Computed values

When a free-standing (111) film of 5 cation layers cut from cubic (fluorite, Fm-3m) CeO2 (with 1 × (O replaced by 2 Cl) on each face per 51 Å² cell) is calculated with r2SCAN+rVV10 (remark: not checked against measurements), the mean Bader charge of the cations in cation layer 1, counted inward from the surface and averaged over the two faces is 2.36 e, the mean Bader charge of the cations in cation layer 2, counted inward from the surface and averaged over the two faces is 2.39 e and the mean Bader charge of the cations in cation layer 3, counted inward from the surface and averaged over the two faces is 2.39 e.